First-principles data

When Al2 Ga1 Hf1 Ti1 W1 [Cm, monoclinic] (1/1 SL) is calculated with PET-OMat-S (machine-learned potential), the Debye temperature Θ_D from the average sound velocity is 390.3 K.